Simulation summary

At the HSE06+D3 level, rhombohedral YOF (space group R-3m) shows a net magnetization of 0.00 Bohr magnetons per atom.
At the r2SCAN level, orthorhombic BaCdTl (space group Pnma) shows a net magnetization of 0.00 Bohr magnetons per atom.